Computed values

PET-OMat-S (machine-learned potential) run on Zr2MoWFe8 (P3m1) finished: mean atomic volume = 13.2 Å^3/atom